bond scission in cyclo[C(C(C)(CH₃))CHCHC(CH₂)CHCH]* that forms cyclo[C(C(C)(CH₃))CHCC(CH₂)CHCH]* and an adatom of H on Ru(0001); rev-vdW-DF2 (remark: this method missed its lab check); Ea from the adsorbed reactant: 0.89 eV
decomposition of adsorbed CHC(C)O to adsorbed CCO and adsorbed CH on Rh(211) with 16.9 preadsorbed O atoms per nm², cell cross-section 1.07 nm^2; RPBE//rev-vdW-DF2 (remark: the surface itself rearranges; the layer rearranges into a higher form than its reference, and a lower one may exist; an adsorbed state may be short-lived; the layer has a lower arrangement that the search missed; may include a further rebuilding of the surface; the layer is metastable); Ea from the adsorbed reactant: 1.02 eV
AlHCl* → AlH* + Cl* on Mo(110); r²SCAN+rVV10//rev-vdW-DF2 (remark: the same calculation in rev-vdW-DF2 missed its lab check; further bonds break past the saddle); Ea from the adsorbed reactant: 0.42 eV
the reaction cyclo[CCHCH2CHCHCHCHCH]* → cyclo[CCCH2CHCHCHCHCH]* + H* on Cu(111); rev-vdW-DF2 (remark: this method missed its lab check); Ea from the adsorbed reactant: 1.10 eV
TaSi₂(10-12), Si-terminated: cyclo[CCCHCHCH]* → CCHCHCHC*; optB88-vdW//rev-vdW-DF2 (remark: the same calculation in rev-vdW-DF2 missed its lab check; the surface itself rearranges); Ea from the adsorbed reactant: 1.11 eV
surface decomposition of CH₃CHC* to CH₂CHC* + H* on the Si termination of tetragonal-phase MoSi₂(112); optB88-vdW//rev-vdW-DF2 (remark: the same calculation in rev-vdW-DF2 missed its lab check; the surface itself rearranges); Ea from the adsorbed reactant: 0.62 eV
the reaction AlH2* → AlH* + H* on Al-terminated RuAl(100); rev-vdW-DF2 (remark: this method missed its lab check); Ea from the adsorbed reactant: 0.82 eV
splitting of surface-bound HfNCl₂ into surface-bound HfCl₂ and one nitrogen adatom on the hafnium/nitrogen-terminated (100) face of HfN; r²SCAN+rVV10//rev-vdW-DF2 (remark: the same calculation in rev-vdW-DF2 missed its lab check; the program warned about an electronic state); Ea from the adsorbed reactant: 3.08 eV
breakdown of CCN already adsorbed on Al/Rh-terminated RhAl(110) into CN* and adsorbed C; optB88-vdW//rev-vdW-DF2 (remark: the same calculation in rev-vdW-DF2 missed its lab check; the surface itself rearranges; a lower path, on which other bonds change too, may exist); Ea from the adsorbed reactant: 1.64 eV
CHCHCHCHC* → CCHCHCHC* + H* on Ir(111); RPBE//rev-vdW-DF2; Ea from the adsorbed reactant: 0.49 eV
reaction Ti(NH2)CpCl3* → TiCp(NH)Cl3* + H* on N/Ti-terminated TiN(100); rev-vdW-DF2 (remark: this method missed its lab check); Ea from the adsorbed reactant: 1.28 eV
Cl atom transfer from adsorbed SiCl₃I to the Si-terminated CoSi₂(111) surface, leaving SiCl₂I*; RPBE//rev-vdW-DF2 (remark: the reactant is unbound in this method, so this means little); Ea from the adsorbed reactant: 1.38 eV